Computed values

interstitial H near the interface of GeO2 on Ge(111), 2.2 Å into the amorphous GeO2 from interface 1, bonded to 1 O at charge +1, bonded to 1 O at charge -1 by hybrid DFT (HSE06) (remark: one site in one model; includes a wider rearrangement of the stack; the H stays a proton, with its electrons on the stack's own atoms; this method missed its lab check) → transition level above valence band of Ge (+1/-1) 0.63 eV, transition level below conduction band of Ge (+1/-1) 0.03 eV, transition level above valence band of amorphous GeO2 (+1/-1) 4.00 eV, transition level below conduction band of amorphous GeO2 (+1/-1) 1.19 eV
an O vacancy near the interface of HfO2 on Ge(001), 0.4 Å into the amorphous HfO2 from interface 1, the upper (001) face of Ge against HfO2, at a site bonded to 2 Ge + 1 Hf by hybrid DFT (HSE06) (remark: one site in one model; one charge is only metastable; includes a wider rearrangement of the stack; this method missed its lab check) → transition level above valence band of Ge (0/-1) 1.04 eV, transition level below conduction band of Ge (0/-1) -0.37 eV, transition level above valence band of amorphous HfO2 (0/-1) 2.93 eV, transition level below conduction band of amorphous HfO2 (0/-1) 2.62 eV